First-principles data

PET-OMat-S+D3(BJ) (machine-learned potential) run on ordered Sn0.5Si2.5N4 [Pm] finished: incompressibility = 169 GPa
MACE-MPA-0 (machine-learned potential) run on AlTi3Si [Pm-3m] finished: incompressibility = 98 GPa
DFT-LDA run on ordered HgSe0.5Te0.5 [P3m1] finished: incompressibility = 50 GPa
SevenNet-0 (machine-learned potential) run on PdPt2CoSi4 [Pm] finished: incompressibility = 156 GPa